Simulation summary

NbSe2, sheet, +0.5% biaxial strain in its plane by DFT-LDA -> work function Φ 5.84 eV
NbWTe₄, sheet by DFT-LDA -> work function Φ 5.19 eV
ordered HfS<sub>0.75</sub>Te<sub>0.75</sub>Se<sub>0.5</sub>, two-dimensional (2D) nanosheet, in-plane strain: -2%, biaxial by HSE (remark: doubtful: the step to a band edge, which was taken from another method's bands, may not hold here) -> work function Φ 5.01 eV
TiSSe, two-dimensional (2D) nanosheet by revPBE -> work function Φ 5.38 eV
MoReSe4, sheet, +3% biaxial strain in its plane by GGA-PBEsol -> work function Φ 4.34 eV
NiO (nickel(II) oxide), two-dimensional (2D) nanosheet, keeping the SnO lattice by GGA-PBE -> work function Φ 4.93 eV
GeSc<sub>2</sub>S<sub>2</sub>Te<sub>2</sub>, two-dimensional (2D) nanosheet, in-plane strain: -1%, biaxial by GGA-PBEsol (remark: doubtful) -> work function Φ 5.47 eV
NbSn<sub>2</sub>STe<sub>4</sub>Se, two-dimensional (2D) nanosheet by GGA-PBEsol -> work function Φ 4.83 eV